DFT results

Crystal & Space group & Functional & Result \\
\hline
Pt2CuB & Cmcm & DFT-r2SCAN & quadrupole coupling size (B) 0.161 MHz; highest NQR line (B) 0.082 MHz \\
TiPd$_3$Zn$_2$ & P4/mmm & DFT-r2SCAN & quadrupole coupling size (Zn) 2.72 MHz; highest NQR line (Zn) 0.815 MHz \\